Formula & Case & Method & Remark & Decadic logarithm of the forward rate coefficient in s⁻¹ at 200 °C & Decadic logarithm of the forward rate coefficient in s⁻¹ at 300 °C & Decadic logarithm of the forward rate coefficient in s⁻¹ at 400 °C & Base-10 logarithm of the per-site reverse rate constant in s⁻¹ at 300 °C and unit coverages \\
\hline
the reaction CH3CH2OH* → CH2CH2OH* + H* on Rh(111) precovered with 6.0 Cl per nm² & 1.01 nm² cell & harmonic transition-state theory on optB88-vdW//rev-vdW-DF2 & the same calculation in rev-vdW-DF2 missed its lab check on clean surfaces' barriers & 3.2 & 4.6 & 5.6 & 9.0 \\
MoOBr$_2$* dissociation to MoOBr* + Br* at the (110) surface of molybdenum & - & harmonic transition-state theory on rev-vdW-DF2 & this method missed its lab check on barriers & 10.8 & 11.1 & 11.2 & 5.1 \\